Computed values

| crystal | symmetry | theory | width of hyperbolic range [eV] | mean interband ε2 from 800 to 2500 nm |
|---|---|---|---|---|
| YRuP | P$\bar{6}$2m | r²SCAN | 1.12 | 9.7 |
| AlB2-type lutetium diboride | P6/mmm | r²SCAN | 0.00 | 0.83 |
| Mg$_3$In$_2$Sn | Cmmm | r²SCAN | 0.00 | 52 |
| Y$_2$Cu$_3$ | Cmcm | r²SCAN | 0.00 | 52 |
| Mg$_2$Pt$_5$Au | Pbam | r²SCAN | 0.00 | 38 |
| Ca2Cu7Zn | P-4m2 | r²SCAN | 0.00 | 42 |
| La$_2$Cu$_3$AgGa$_4$ | P$\bar{4}$m2 | r²SCAN | 0.00 | 32 |
| Ca2Ni6As5 | I4/mmm | r²SCAN | 0.00 | 27 |
| Mg6Ga12Sn | R-3 | r²SCAN | 0.00 | 92 |
| ZrTaAl | Imma | r²SCAN | 0.00 | 42 |
| Sr$_2$BiS$_4$ | Pbam | r2SCAN+rVV10 | 0.00 | 5.0 |
| La$_3$Pd$_4$Si$_2$ | C2/m | r²SCAN | 0.00 | 36 |
| FeNi | C2/m | r²SCAN | 0.00 | 28 |
| Ca$_2$MgPt$_4$Sb$_3$ | P$\bar{4}$m2 | r²SCAN | 0.00 | 24 |
| Mg$_3$Cu$_8$Ge | R3m | r²SCAN | 0.00 | 57 |
| BaSr$_3$Ni | I4mm | r2SCAN+rVV10 | 0.00 | 31 |